[r²SCAN] cubic Al3ZnRh4 (space group Im-3m): bulk modulus = 213 GPa
[r²SCAN] trigonal Ga2BaH (space group P3m1): magnetic moment = 0.00 μB per atom